Calculated properties

DFT (r2SCAN) gives Mo3BN5 (space group P1) a largest atomic moment of 0.61 μB, a magnetisation of 0.01 T and a size of the spin polarisation at Fermi level of 16 %.

r²SCAN+rVV10 gives CuMgCrTe3 (space group P-6c2) a largest atomic moment of 3.18 μB, a magnetisation of 0.00 T and a lead of parallel spins over the best other order of -4.8 meV per magnetic atom.

DFT (r2SCAN) predicts that NiFe2S3 (space group R-3c) has a largest atomic moment of 3.33 μB, a magnetisation of 0.00 T and a size of the spin polarisation at Fermi level of 0.00 %.

DFT (r2SCAN) gives Cd3IrO6 (space group Ia-3) a largest atomic moment of 1.02 μB, a magnetisation of 0.00 T and a lead of parallel spins over the best other order of -119 meV per magnetic atom.

DFT (r2SCAN) gives double perovskite LiNd2OsO6 (remark: 4f moments left out) a largest atomic moment of 1.34 μB, a magnetisation of 0.00 T and a lead of parallel spins over the best other order of -20 meV per magnetic atom.

r²SCAN+U predicts that LaCo2F7 (space group P21) has a largest atomic moment of 2.65 μB, a magnetisation of 0.00 T and a lead of parallel spins over the best other order of -8 meV per magnetic atom.

DFT (r2SCAN) predicts that MgMo2O4 (space group Fd-3m) has a largest atomic moment of 1.46 μB, a magnetisation of 0.00 T and a lead of parallel spins over the best other order of -474 meV per magnetic atom.

DFT (r2SCAN) predicts that HfMn4Si3 (space group Cmcm) has a largest atomic moment of 2.95 μB, a magnetisation of 0.00 T, a size of the spin polarisation at Fermi level of 0.00 % and a lead of parallel spins over the best other order of -29 meV per magnetic atom.